Calculated properties

Task: estimate the RPBE//r2SCAN+rVV10 result for a neutral O atom on As's site in bare InAs(110) surface (1.57 nm² cell) (remark: r2SCAN+rVV10 missed its lab check).
Answer: segregation energy from the sixth atomic layer to the top atomic layer (negative if favourable) -0.51 eV, segregation energy from the sixth atomic layer to the second atomic layer (negative if favourable) -0.19 eV, segregation energy from the sixth atomic layer to the third atomic layer (negative if favourable) 0.09 eV and segregation energy from the sixth atomic layer to the fourth atomic layer (negative if favourable) -0.04 eV

Task: estimate the LAK on r2SCAN geometries result for an O atom (bonded to 4 Zn; 3.22 Å from the defect) at an O vacancy holding one H (charge +1; as H on metal; the missing O was bonded to 4 Zn; nearest metals Zn at 1.9 Å, Zn at 2.0 Å, Zn at 2.1 Å, Zn at 2.1 Å and Zn at 3.5 Å) in amorphous oxide of In and Zn in the atomic ratio 1:5 (remark: such values missed their lab check; a learned potential made the glass).
Answer: quadrupole coupling C_Q of ¹⁷O 1.24 MHz